Calculated properties

We ran r2SCAN+rVV10 on Si in place of Hf at the 180° domain wall on (010) in polar orthorhombic (Pca21) HfO2 (with the tetragonal pattern kept and the polar layers in register, at -2% biaxial strain across the polar axis, charge 0, defect at (0, 0, 0) of the non-polar parent's cell, one defect per 52 Å² of wall, wall moving with oxygen staying in its cation tetrahedron) (remark: not checked against measurements) and found that its barrier for the same area of wall without the defect is 0.163 eV.